DFT results

Q: What does r2SCAN with a full core hole give for an O atom (neighbours Zn at 1.98 Å (which has 4 O), Zn at 1.99 Å (5 O), In at 2.04 Å (4 O), Zn at 2.18 Å (4 O); 3.21 Å from the defect) at an O vacancy (charge +2; the missing O was bonded to 2 In and 1 Ga; nearest metals Ga at 1.9 Å, In at 2.4 Å, In at 2.6 Å, Ga at 3.5 Å and Ga at 3.5 Å) in amorphous phase of InGaZnO4 (270 K/ps quench) (broadening width 1 eV, energies corrected to reproduce the experimental peak in ZnO) (remark: such values missed their lab check; a learned potential made the glass)?
A: The O K-edge onset energy (σ = 0.25 Mb) is 530.45 eV, the spectral centroid E_c of the oxygen K-edge absorption in the range 528 to 548 eV is 538.53 eV, the O K-edge XANES peak energy (peak 1 of 5) is 530.9 eV, the energy position of oxygen K-edge XANES peak 2 of 5 is 534.8 eV, the O K-edge XAS peak energy E_peak (3rd of 5) is 538.0 eV and the E_peak (O K-edge XAS, peak 4 of 5) is 541.2 eV.